Simulation summary

| compound | symmetry | case | functional | p-type Seebeck coefficient S (AMSET, p = 10²¹ cm⁻³, T = 600 K) [uV/K] | maximum p-type power factor at 600 K from AMSET [μW/(cm K²)] | (S²σ)_max for hole doping along the highest-PF axis (AMSET, T = 600 K) [μW/(cm K²)] | thermoelectric power factor (PF) anisotropy ratio, best/worst axis, with hole doping optimized for the best axis (AMSET, T = 600 K) | figure of merit zT at 600 K and optimal hole doping, using an assumed value of κl |
|---|---|---|---|---|---|---|---|---|
| Cu2CdSiS4 | I-42m | temperature: 600, bands: hse06, carriers: holes, doping: 21 | AMSET (r2SCAN's bands fitted to HSE06's, with spin-orbit coupling) | 163 | 72.0 | 80.6 | 1.5 | 1.41 |